[ωB97X-D3(BJ)] the transition state of the gas-phase oxidative addition Pt(CH3)2 + SiHCl3 → PtH(SiCl3)(CH3)2, singlet path, step 2 of 2: absolute value of the imaginary frequency = 26 1/cm, sum of Hirshfeld charges on the atoms of the first reactant = 0.13 e
[transition-state theory with Eckart tunneling on PW6B95-D3(BJ)//ωB97X-D3(BJ)] the gas-phase protolysis Mo((CH3)3CN)2(N(CH3)2)2 + CH3CH(CH3)OH → Mo(CH3CH(CH3)O)((CH3)3CN)2(N(CH3)2) + HN(CH3)2 (remark: the same calculation in ωB97M-V missed its lab check on rates): log10(k_∞/cm³ molecule⁻¹ s⁻¹) at 100 °C = -18.9, log10(k_∞/cm³ molecule⁻¹ s⁻¹) at 200 °C = -18.6, log10(k_∞/cm³ molecule⁻¹ s⁻¹) at 300 °C = -18.4, log10(k_∞/cm³ molecule⁻¹ s⁻¹) at 400 °C = -18.2
[r²SCAN on HSE06 geometries] alpha-Al2O3 (R-3c), Si_{Al}-O_{i} complex, charge 0, spin 1/2, about C1 symmetry, nucleus: Al with 6 O at 1.83 to 2.03 Å, 1.85 Å from the atom with the most spin (remark: this charge is never the stable one; the isotropic part lacks core polarization): ²⁷Al isotropic hyperfine coupling constant = -13.4 MHz, ²⁷Al anisotropic hyperfine constant b (A∥ = a + 2b) = 0.71 MHz
[ωB97M-V/C-PCM//B3LYP-D4] the aqueous cleavage of the Al-O bond of AlF2(H2O)-OAl(OH)2(H2O) (a cluster model of Al2O3) by H2O2 (keeping its O-O bond), 3 further explicit waters, etchant at 1 mol/L, a path on which the metal first binds the new group (remark: this method missed its lab check; the metal has fewer neighbors than in many solids, so may react far more easily than its film; the metal may hold too few waters; ωB97M-V's barriers on metals are below measured ones; forms with a further bridge, which can be much lower, were left out): base-10 logarithm of the per-bond Eyring rate in s⁻¹ at 25 °C and an etchant concentration of 1 mol L⁻¹ = 2.7
[HSE06] defect complex of an oxygen vacancy and an added fluorine atom near the a-La2O3/a-SiO2 heterointerface, 0.3 Å into the a-SiO2 from interface 1 (remark: one site in one model; the glass itself may hold the carrier; includes a wider rearrangement of the stack; its depth differs with its charge; this method missed its lab check): (+1/-1) charge transition level above the a-La2O3 VBM = 3.72 eV
[rev-vdW-DF2] the reaction W((CH3)3CN)2(N(CH3)2)2(g) + 2 Zn(C2H5)2(g) → W(s) + 2 Zn(g) + 2 CH3C(CH2)CH3(g) + 4 C2H4(g) + 4 HCN(g) + 7 H2(g) (remark: this method missed its lab check, putting depositions too far uphill): E_elec(products) − E_elec(reactants) = 13.46 eV, free energy of reaction, ΔG_r, at 200 °C and a partial pressure of 1 bar for each gas = 0.97 eV, free energy of reaction, ΔG_r, at 300 °C and a partial pressure of 1 bar for each gas = -1.21 eV, free energy of reaction, ΔG_r, at 400 °C and a partial pressure of 1 bar for each gas = -3.39 eV
[HISS] V_N carrying 2 extra F atoms near the Al2O3/GaN(0001) heterointerface, N-face GaN(000-1)/Al2O3, interface no. 2, 0.9 Å on the GaN side (remark: one site in one model; includes a wider rearrangement of the stack; its depth differs with its charge; not checked against measurements): E_B (positive = exothermic binding) from 2 atomic F, same charge +1 on both sides of the reaction = 9.21 eV, E_b(2 F), free-atom reference, positive if bound, E_F = E_VBM + E_g/2 of GaN = 9.21 eV, binding energy relative to 2 free F atoms (positive if bound), Fermi level at the CBM of GaN = 9.05 eV
[r²SCAN+rVV10//rev-vdW-DF2] bond scission in CH2OH* to give CH2* and OH* on ZrSi2(021) with Si termination (axis convention c < a < b) (remark: not checked against measurements): ΔE_rxn (species adsorbed separately) = -1.37 eV
[B3LYP-D4/C-PCM] the first transition state in the aqueous cleavage of the Ge-Ge bond of Ge(GeH3)2(OH)-GeH3 (a cluster model of germanium) by HF with H3O⁺, 3 further explicit waters, etchant at 1 mol/L, its parts already together, associative path; at this point: Ge-F forms and H transfer (remark: a structure keeps a stray imaginary mode): germanium–germanium separation along the bond to the leaving group = 2.443 Å, absolute value of the imaginary frequency = 75 1/cm, bond-forming Ge–F distance = 2.352 Å, angle θ between the incipient bond and the bond to the leaving group (LG) = 84 degrees
[r2SCAN] amorphous indium-gallium oxide (1:2 In:Ga), O atom (bonded to 2 In and 2 Ga; 2.48 Å from the defect) at an O vacancy holding one H (charge -1; as H on metal; the missing O was bonded to 1 In and 2 Ga; nearest metals Ga at 1.5 Å, In at 1.6 Å, Ga at 2.3 Å, Ga at 3.3 Å and In at 3.4 Å) (remark: not checked against measurements; a learned potential made the glass; metals trap two of the electrons, and in HSE06 such forms are almost never as stable as charge +1; without the cell's charged background, about 0.2 eV higher per unit of positive charge; with the core hole its sign may differ): initial-state contribution to the O 1s binding energy shift from the average over O atoms in the defect-free film = -0.36 eV, ΔE_B(O 1s, initial state) with respect to the same site in the defect-free cell = -0.19 eV
[r²SCAN+rVV10] a-Si3N4 surface (4.3 NH2 nm⁻², 4.3 NH nm⁻²), band of the antisymmetric N-C stretch of CH3 bonded to N (mixed with the rock of CH3 bonded to N; the higher in wavenumber of 2 such; 3 modes per cell) at the reacting site after the step N-H* + Hf(NMe2)4 → N-Hf(NMe2)3* + HNMe2, A_cell = 1.2 nm² (remark: such values missed their lab check in r2SCAN+rVV10; one small patch, and a learned potential made the glass; the product may have lower forms): lowest harmonic frequency in the band = 1134 1/cm, ν̃_harm of the band's highest-wavenumber component = 1167 1/cm
[PBEsol] α-cristobalite SiO2(101) surface with 4.9 single silanol groups per nm², band of the O-H stretch of weakly hydrogen-bonded OH bonded to Si (one mode per cell) at the reacting site before the step O-HfCl3* + iPrOH → O-HfCl2(OiPr)* + HCl (earlier: HfCl4 binds at O-H and loses Cl as HCl), A_cell = 1.6 nm²: mean bond length ⟨r⟩ of the stretching bonds = 0.977 Å
[binary-encounter-Bethe (BEB) theory on Hartree-Fock orbitals with an ωB97M-V threshold] gaseous La(NHMe)3, name: tris(methylamido)lanthanum (remark: not checked against measurements): peak total electron-impact ionisation cross-section = 21.7 Å², electron energy at the peak of the ionisation cross section = 74 eV
[LC-ωPBE-D3(BJ)/SMD//B3LYP-D4] Si–N bond-breaking reaction of Si(NH2)(OH)2-NHSiH3 (a cluster representing silicon nitride) with HF and HCl in water, explicit solvation by 3 extra waters, 1 molar etchant in preassociated form, associative channel (remark: this method missed its lab check; the change with temperature is unreliable; probably overstates the barrier, as another protonated group would leave first; rough, as its top isn't a saddle; ωB97M-V's Si-N barriers are far below those from measured etch rates): decadic logarithm of the Eyring–Polanyi rate per bond in s⁻¹ at 80 °C with the pre-formed etchant complex at 1 mol dm⁻³ = 9.0
[r²SCAN ΔSCF on r²SCAN+rVV10 geometries] hydroxylated monoclinic HfO2(-111), with 2.3 terminal OH and 2.3 bridging OH per nm², surface Hf atom (bonded to 6 O, and to O of the adsorbate; 2.0 Å below the adsorbate-free surface's top heavy atom) beside reacted COS (turned into CHO2S (with OH from the slab, on Hf)), coverage 0.76 per nm² (remark: its lab check passed, but had no case like this; other products may be lower; less sure for a transition metal in a compound): ΔE_B(Hf 4f7/2) relative to the substrate line = 0.18 eV, Hf 4f7/2 CLS in the initial-state approximation, relative to the substrate peak = 0.13 eV, final-state contribution to the Hf 4f7/2 core-level shift relative to the substrate peak = 0.05 eV
[HSE06 on r²SCAN geometries] amorphous In-Ga oxide (In:Ga = 3:1), O atom (bonded to 1 In and 2 Ga at 1.87 to 2.27 Å), defect-free, quenched sample 5 (remark: such values missed their lab check; a learned potential made the glass): C_Q(¹⁷O) = -4.31 MHz
[r²SCAN on r²SCAN+rVV10 geometries] vitreous ZnSnO3, reaction Sn-O + NH3 → Sn-NH2 + H-O of one molecule with one Sn-O bond, single site picked for low TS energy, d(Sn–O) = 1.96 Å, attacked Sn coordination 5 O, leaving O coordination 1 Sn + 2 Zn, angles to the bond at that O = 110°, 112° (remark: barely checked against measurements; a learned potential made the glass; other bonds change too; probably about 0.2 eV too low, to judge by coupled cluster on molecules; the search is unsure in glasses with a metal; the attacked bond doesn't fully break; a higher saddle may lie on the way): E_a (from the molecule's lowest state next to the bond) = 0.54 eV
[HSE06 on r²SCAN geometries] a-In–Ga–Zn–O with cation ratio In:Ga:Zn = 1:4:1, O atom (bonded to 2 Ga and 1 Zn at 1.87 to 2.00 Å), undefected host, quenched structure no. 4 (remark: such values missed their lab check; a learned potential made the glass): C_Q(¹⁷O) = 5.35 MHz
[ωB97M-V/C-PCM//B3LYP-D4] the aqueous oxidation of the Ge-Si bond of Ge(SiH3)(OH)2-SiH3 (a cluster model of SiGe) by H2O2 with NH3, 3 further explicit waters, etchant at 1 mol/L, its parts already together, an alternative to the lowest path found, multistep oxidation (remark: this method missed its lab check; ωB97M-V's barriers for Ge and SiGe are far above those from measured etch rates): Gibbs free energy of activation ΔG‡ at 25 °C for the greatest climb from the reactants or any previously reached minimum = 52.5 kJ mol⁻¹
[rev-vdW-DF2//r²SCAN+rVV10] clean InP(001)-(2×4) in the mixed-dimer model, reaction Si2H6(g) → SiH3* + SiH3* (dissociative adsorption; SiH3 goes to the P atom and SiH3 to the In atom) at the two atoms of one dimer (bare In and bare P), lateral cell area of 2.77 nm² (remark: not checked against measurements): reaction energy ΔE, separated reactants → product, at the most favorable site found = -1.01 eV
[r²SCAN+rVV10//rev-vdW-DF2] CH3OH adsorbed on Ru(0001) precovered with 1.3 dmbd per nm², 1.59 nm² cell, dmbd: 2,3-dimethylbutadiene (remark: the same calculation in rev-vdW-DF2 missed its lab check on clean surfaces; the clean surface's cell may differ in width): E_ads − E_ads(clean surface), positive if weaker = 0.14 eV
[r²SCAN+rVV10] polar orthorhombic ZrO2 (space group Pca2_1) with 6.25% of the cations replaced by Y and 6.25% by V, no applied stress, one SQS realization with cell contents Zr28Y2V2O64 (remark: not checked against measurements): a-axis length = 5.311 Å, lattice parameter b = 5.065 Å, cell parameter c = 5.095 Å
[HSE06 on r²SCAN geometries] a-In–Ga–Zn–O with cation ratio In:Ga:Zn = 2:1:1, In atom (bonded to 6 O; 3.57 Å from the defect) at interstitial H (charge -1; as H on metal; nearest metals Ga at 1.6 Å, In at 2.6 Å, Ga at 2.7 Å, Zn at 2.7 Å and Ga at 2.8 Å) (remark: such values missed their lab check, which had only other elements; a learned potential made the glass; usually not the lowest form at this charge): ¹¹⁵In NMR quadrupolar coupling parameter C_Q = 179 MHz
[HISS] rutile TiO2 (P42/mnm), point defect Rh_{Ti}, total spin moment of 1 μB in the 0 charge state and 0 μB in the -1 charge state (remark: depends on the cell's size; the host also self-traps holes; such values missed their lab check): E_em for hole capture at q = -1 (vertical, if radiative) = 0.76 eV, vertical photoionization energy for hole emission from charge state 0 = 2.32 eV
[rev-vdW-DF2] SiHCl3 adsorbed on Ru/Si-terminated CsCl-type RuSi(110) precovered with 2.1 tmm per nm², 0.97 nm² cell, tmm: trimethylenemethane (remark: this method missed its lab check on clean surfaces; it may split as it lands): ΔE_ads (negative for stable adsorption) = -0.48 eV
[harmonic transition-state theory on rev-vdW-DF2] the reaction Si(CH3)3(OCH(CH2N(CH3)2)(CH3))* → Si(CH3)2(OCH(CH2N(CH3)2)(CH3))* + CH3* on Cu(111) (remark: this method missed its lab check on barriers): log₁₀ of the forward rate constant k_f (s⁻¹) at 200 °C = -7.4, log₁₀ of the forward rate constant k_f (s⁻¹) at 300 °C = -4.2, log₁₀ of the forward rate constant k_f (s⁻¹) at 400 °C = -2.0, base-10 logarithm of the per-site reverse rate constant in s⁻¹ at 300 °C and unit coverages = -0.2, log₁₀ of the surface reaction probability per collision from the gas phase at 300 °C = -15.1
[PBEsol] Co2Si (Pnma), randomly placed interstitial O atoms, 6.2 per 100 lattice sites, begun with parallel moments: r.m.s. atomic displacement √⟨u²⟩ relative to the lattice sites = 0.15 Å, largest principal strain against the perfect crystal at equal volume, in any cell, uncertain by up to 2 points = 1.5 %, average interstitial–Si coordination number = 2, average interstitial–Co coordination number = 4
[r2SCAN] ZrN (Fm-3m), in shear on (111) along [1-10], other stresses relaxed: shortest Zr–N bond length at peak stress among bonds present in the unstrained crystal = 2.17 Å, maximum Zr–N bond length at peak stress (bonds as defined in the unstrained crystal) = 2.57 Å
[LAK on r²SCAN geometries] amorphous In-Zn oxide (In:Zn = 1:3), O atom (bonded to 4 Zn; 3.08 Å from the defect) at interstitial H (charge +1; as a hydroxyl; nearest metals Zn at 2.4 Å, Zn at 2.5 Å, In at 2.6 Å, In at 2.9 Å and Zn at 2.9 Å) (remark: such values missed their lab check; a learned potential made the glass; includes a lasting rearrangement of the glass; the sign means little, as η is near 1): C_Q(¹⁷O) = -1.41 MHz
[DD-r²SCAN] monoclinic ZrO2 (P21/c), point defect O_{i}, total spin moment of 1 μB in the -1 charge state and 0 μB in the -2 charge state (remark: one charge is never the lowest (negative U)): charge-state transition level (-1/-2) referenced to the VBM = 2.45 eV, charge-state transition level (-1/-2) under the CBM = 3.56 eV
[r2SCAN] ZnO (P63mc), wurtzite structure, under a constant hydrostatic pressure of 4 GPa, in shear on (0001) along [1-100], other stresses relaxed, stress and strain counted from the hydrostatic state: change in volume when sheared to 1.4% strain = 0.0 %, change in volume when sheared to 3.5% strain = -0.1 %, change in volume when sheared to 7% strain = -0.3 %, change in volume when sheared to 10.5% strain = -0.6 %, change in volume when sheared to 14% strain = -1.0 %, change in volume when sheared to 17.5% strain = -1.6 %
[optB88-vdW on rev-vdW-DF2 geometries] clean rutile SnO2(110), ordered monolayer of the carboxylic acid C7H5F9O2 (R-COOH → RCOO* + H*, R = 1H,1H,2H,2H-perfluorohexyl, H* on a surface anion) (remark: not checked against measurements; sensitive to the slab's thickness; a small difference, which magnifies errors): reaction energy per additional molecule as coverage goes from 1.86 to 2.33 nm⁻² (negative if favourable) = -3.2 eV, reaction energy per additional molecule as coverage goes from 2.33 to 3.11 nm⁻² (negative if favourable) = -2.3 eV